Computed values

compound, case, theory, remark, est. post-escape outward K.E. of F3Si (recoil energy 5.374 eV) [eV]
"Si0.5Ge0.5(100)-(2×1), with one H on each dimer atom, then modified (added HF: 2.4 per nm²)", "recoil ejection of F from the surface, kick along the outward normal to the F atom, which has 1 F-Si bond to the surface and is outermost, 1.22 nm² cell at 0 K", r²SCAN molecular dynamics, "not checked against measurements; may be off, as the trajectory didn't conserve energy well", 0.02